[r2SCAN+rVV10 with HSE06 band edges] fcc Al (100) on rhombohedral KNdS2 (10-14) (remark: this method failed a lab check: a barrier's change between two metals on one substrate; 4f levels left out): Ec − EF at the interface = 0.87 eV, EF − Ev at the interface = 2.20 eV
[r2SCAN+rVV10 with HSE06 band edges] In(101) on MgSiN2(010) (β-NaFeO2 structure): Ec − EF at the interface = 2.86 eV
[r2SCAN with hybrid band edges] amorphous Y0.7Sr0.3O1.35 on a 4H-SiC substrate (remark: a learned potential made the glass; this method failed a lab check: barrier for electrons): conduction-edge offset (insulator minus the semiconductor) = -0.023 eV
[r2SCAN with HSE06 band edges] YGa on ZnSe(110) (remark: this method failed its lab check): Ec − EF at the interface = 0.31 eV, EF − Ev at the interface = 1.98 eV
[r2SCAN with HSE06 band edges] ZrB2 on diamond(001) (remark: this method failed its lab check): Ec − EF at the interface = 4.22 eV, EF − Ev at the interface = 1.08 eV
[r2SCAN with hybrid band edges] amorphous La0.9Sc0.1O1.5 on Si (remark: a learned potential made the glass; this method failed its lab check): conduction-edge offset (insulator minus the semiconductor) = 1.607 eV, valence-edge offset (barrier for holes from the semiconductor into the insulator) = 2.267 eV
[r2SCAN with HSE06 band edges] Ti/Ga2AsP (110) contact (remark: this method failed a lab check: a barrier's change between two contacts on one III–V crystal; this method failed a lab check: a barrier's change between two nitrides or other such compounds on Si or Ge): Ec − EF at the interface = 0.89 eV, EF − Ev at the interface = 0.92 eV
[r2SCAN+rVV10 with HSE06 band edges] Cr (100)/1L-α-In2Se3 (octahedral In down) contact (remark: the sheet didn't stay whole; this method failed a lab check: a barrier's change between two contacts, against spectra): Ec − EF at the interface = 0.241 eV, EF − Ev at the interface = 1.296 eV
[r2SCAN with hybrid band edges] amorphous Al0.8Y0.2O1.5 on a Ge substrate (remark: a learned potential made the glass; this method failed its lab check): conduction-edge offset (insulator minus the semiconductor) = 3.203 eV, valence-edge offset (barrier for holes from the semiconductor into the insulator) = 3.071 eV
[r2SCAN+rVV10 with HSE06 band edges] rhombohedral MoB2 (10-14) on orthorhombic CaZrO3 (001) (remark: this method failed a lab check: a barrier's change between two metals on one substrate): Ec − EF at the interface = 1.48 eV, EF − Ev at the interface = 4.15 eV
[r2SCAN with HSE06 band edges] K/Ga2AsP (110) contact (remark: this method failed a lab check: a barrier's change between two contacts on one III–V crystal; this method failed a lab check: a barrier's change between two nitrides or other such compounds on Si or Ge): Ec − EF at the interface = 1.09 eV, EF − Ev at the interface = 0.72 eV
[r2SCAN with HSE06 band edges] Re/Ga2AsP (110) contact (remark: this method failed a lab check: a barrier's change between two contacts on one III–V crystal; this method failed a lab check: a barrier's change between two nitrides or other such compounds on Si or Ge): Ec − EF at the interface = 0.93 eV, EF − Ev at the interface = 0.88 eV